First-principles data

formula  system  functional  remark  site-to-site scatter (1σ) in formation energy at the VBM, charge +2 [eV]
self-trapped holes (a peroxide at charge +2) in amorphous InGaZnO4 of low density (5.53 g/cm³)  Fermi level at the conduction band minimum, against the perfect film  DD-PBE0  a learned potential made the glass; not checked against measurements, and a related check on crystals missed  0.47